We ran r²SCAN on Na$_{17}$Ba$_{14}$CaN$_6$ in P$\bar{1}$, no. 2 and found that its elastic modulus c$_{11}$ is 15.6 GPa, its elastic modulus c$_{12}$ is 6.0 GPa, its elastic modulus c$_{13}$ is 5.6 GPa, its elastic modulus c$_{22}$ is 14.2 GPa, its elastic modulus c$_{23}$ is 5.3 GPa and its elastic modulus c$_{33}$ is 15.1 GPa.
We ran r2SCAN+rVV10 shifted to the HSE06 gap on MnTiS4 in P2/m and found that its computed absorption onset relative to the band gap is 0.52 eV, its direct optical absorption onset E$_{onset}$ at 10 μm⁻¹ is 1.18 eV, its direct contribution to the absorption coefficient at 589 nm is 30 per μm and its η$_{max}$ of an ideal 0.5 μm thick solar cell (direct transitions only) is 10.2 %.
We ran r²SCAN on Pd2NdSi2 in I4/mmm, tetragonal and found that its abs. cross section per particle volume (small sphere in water, 400–700 nm) is 27 μm²/μm³ and its abs. cross section per particle volume (small sphere in water, 700–1350 nm) is 6.1 μm²/μm³.
We ran r2SCAN+U on BaPuF$_5$ in P4/mmm, no. 123 and found that its n(Ba 5p) per atom summed over filled states is 5.9, its barium 5p band centre (filled states only, valence band top at zero) is -12.17 eV, its n(Pu 6d) per atom summed over filled states is 0.9, its plutonium 6d band centre (filled states only, valence band top at zero) is -6.28 eV, its n(Pu 5f) per atom summed over filled states is 5.2 and its plutonium 5f band centre (filled states only, valence band top at zero) is -0.63 eV.
When UHf2Se6 in C2/m is calculated with r2SCAN+rVV10, the magnitude of m$_s$(U) with SOC is 1.82 μ_B and the total spin moment (SOC included) is 1.89 μB per formula unit.
We ran r²SCAN on BaPd5As3 in Cmcm and found that its avg. Bader vol. (Ba) is 26.1 Å³, its avg. Bader vol. (Pd) is 17.8 Å³ and its avg. Bader vol. (As) is 18.5 Å³.
We ran r²SCAN on InGa$_2$CrSe$_6$ in C2/c, no. 15 and found that its ΔE to next VB (same spin) is 0.01 eV.
When ZrTa$_{14}$Nb in Cmmm, no. 65 is calculated with r²SCAN, the first-neighbor distance r(Ta–Ta) is 2.81 Å, the distance between the nearest tantalum and niobium atoms is 2.88 Å and the distance between the nearest zirconium and tantalum atoms is 2.88 Å.
When ordered inverse spinel Li$_2$FeCl$_4$ is calculated with r2SCAN+U, the ΔE to next VB (same spin) is 0.00 eV.
When Sr$_7$H$_{12}$Br$_2$ in P$\bar{6}$, no. 174 is calculated with r2SCAN + SOC, the energy separation of the spin-split valence bands is 0.00 meV and the SOC-induced conduction-band spin splitting is 17 meV.
We ran r²SCAN on NaLi6SbO6 in R-3m and found that its effective mass of electrons is 0.50 m₀.
We ran r²SCAN on ScHf$_2$Zn$_9$ in R$\bar{3}$m, no. 166 and found that its magnitude of the Hf quadrupole coupling constant is 693 MHz and its highest ν$_{NQR}$(Hf) is 149 MHz.